Within r²SCAN, monoclinic SrRuO5 (space group Cc, #9) (remark: the magnetic order is undecided) is found to have a net magnetization of 0.0 μB/atom.

monoclinic AgMnFeO4 (space group P2/m, #10) was studied in r2SCAN+U (remark: the magnetic order is undecided), where its net magnetization equals 0.3 μB/atom.

Within r2SCAN+rVV10, rhombohedral PbSn6GeS8 (space group R3, #146) is found to have a net magnetization of 0.0 μB/atom.

Within r²SCAN, cubic Ti4CN3 (space group Pm-3m, #221) is found to have a net magnetization of 0.0 μB/atom.

Within r2SCAN+rVV10, GaAl3O6 (space group P-1) is found to have a net magnetization of 0.0 μB/atom.

monoclinic RbNaCoMnSe3 (space group C2, #5) was studied in r²SCAN, where its net magnetization equals 0.0 μB/atom.

orthorhombic NbCuSiSb (space group Cmcm, #63) was studied in r2SCAN+rVV10, where its net magnetization equals 0.0 μB/atom.

Within r²SCAN, rhombohedral Ta2CuB2 (space group R-3m, #166) is found to have a net magnetization of 0.0 μB/atom.

Within r2SCAN+rVV10, tetragonal IrMoO5 (space group I4/mmm, #139) is found to have a net magnetization of 0.0 μB/atom.

Ir2MoGa (space group I4/mmm) was studied in PBEsol (remark: the magnetic order is undecided), where its net magnetization equals 0.2 μB/atom.

Within r²SCAN, cubic In4C (space group Pm-3m, #221) is found to have a net magnetization of 0.0 μB/atom.

Within r²SCAN, tetragonal Ti2Si5 (space group I4/mmm, #139) is found to have a net magnetization of 0.0 μB/atom.

Within r²SCAN, hexagonal CrFeAs (space group P-62m, #189) is found to have a net magnetization of 0.4 μB/atom.

Within r²SCAN, orthorhombic YHfGe2N5 (space group Pmc2_1, #26) is found to have a net magnetization of 0.0 μB/atom.

Within r²SCAN, Zr3CoZn (space group Cmcm) is found to have a net magnetization of 0.2 μB/atom.

rock-salt germanium monoselenide (space group Fm-3m, #225) was studied in PBEsol, where its net magnetization equals 0.0 μB/atom.

monoclinic Cs4Cu4MgCoAlF24 (space group P2/m, #10) was studied in r2SCAN+U (remark: the magnetic order is undecided), where its net magnetization equals 0.1 μB/atom.

Co2Al2S5 (space group P-3m1) was studied in r2SCAN+rVV10, where its net magnetization equals 0.0 μB/atom.

triclinic RuIrO3 (space group P1, #1) was studied in r²SCAN, where its net magnetization equals 0.0 μB/atom.

orthorhombic NaCr3Se5 (space group Cmcm, #63) was studied in r²SCAN, where its net magnetization equals 1.0 μB/atom.

Within r²SCAN, hexagonal ScNi2Al (space group P6_3/mmc, #194) is found to have a net magnetization of 0.0 μB/atom.

elpasolite Rb2NaCrF6 was studied in r2SCAN+U (remark: the magnetic order is undecided), where its net magnetization equals 0.3 μB/atom.

orthorhombic AuRuF7 (space group P2_12_12_1, #19) was studied in r2SCAN+rVV10, where its net magnetization equals 0.0 μB/atom.

Ba2SrCa2(BO3)3Cl (space group C2221) was studied in r²SCAN, where its net magnetization equals 0.0 μB/atom.